Calculated properties

polar-face SiO₂/4H-SiC interface model 2, C dangling bond (backed by three Si) (charge -1; 0.8 Å into the 4H-SiC from the interface at the C face (000-1) of 4H-SiC; nearest its centre are C at 0.0 Å, Si at 1.8 Å and Si at 1.8 Å) in a stack; PBEsol on HSE06 geometries (remark: atoms' shifts narrowly missed their lab check; one small model of the interface); initial-state O 1s XPS shift produced by the defect at a single atomic site 3.5 Å from its center: -0.59 eV